DFT results

crystal & case & theory & remark & result \\
\hline
supported In_6 cluster on bare InP(110) & lowest heaped or upright form & r2SCAN+rVV10 & - & minimum In–In distance within the cluster 2.83 Å; closest contact with a surface P atom 2.60 Å; total Bader charge of the cluster 1.33 e; Hirshfeld-partitioned net spin moment on the supported cluster 0.0 μ_B; energy to detach the cluster from the support with its shape held frozen (positive if bound) 6.92 eV \\
Ge & $\mathrm{Ag_{Ge}}$ center, at the measured lattice, charge +1 & DFT (r2SCAN) & such values missed their lab check; the ground state's spin is unsure; one k-point can split like atoms by about 0.3 eV & initial-state Ge 2p core-level shift ΔE$_{B}$ with respect to the perfect crystal for the atom at 2.4 Å from the defect centre -0.64 eV; initial-state chemical shift of the Ge 2p binding energy with respect to the defect-free host, averaged over 3 atoms located 2.5 Å from the center of the defect 0.09 eV; initial-state ΔE$_{B}$(Ge 2p) w.r.t. perfect crystal (avg. of 3 atoms at r = 4.0 Å from defect center, lower-valued of 2 site types at this r) -0.07 eV; average initial-state Ge 2p core-level shift (CLS, binding-energy scale) from pristine bulk for 6 atoms in the shell 4.0 Å from the defect center, higher in value of the shell's 2 environments 0.18 eV; initial-state chemical shift of the Ge 2p binding energy with respect to the defect-free host, averaged over 2 atoms located 4.1 Å from the center of the defect 0.03 eV; initial-state Ge 2p core-level shift ΔE$_{B}$ with respect to the perfect crystal for the atom at 4.7 Å from the defect centre 0.12 eV \\